{"formula": "PbSnSe2", "sg": "P2_1/m", "case": "using the PbSnS2 cell parameters", "xc": "evGW@r²SCAN", "remark": "doubtful: the gap is so narrow that the bands may be crossed or inverted", "theoretical lowest direct band-gap energy E_dir [eV]": 0.303}
{"formula": "Cd2HgZnS4", "sg": "Pm", "case": "(001) plane strained biaxially by -1.5%", "xc": "LDA", "theoretical lowest direct band-gap energy E_dir [eV]": 0.535}
{"formula": "KScIn2Br6", "sg": "R3", "case": "under an applied pressure of 1.5 GPa", "xc": "PBEsol", "theoretical lowest direct band-gap energy E_dir [eV]": 2.453}
{"formula": "BaGa4O7", "sg": "Pmn21", "xc": "HSE06", "theoretical lowest direct band-gap energy E_dir [eV]": 4.648}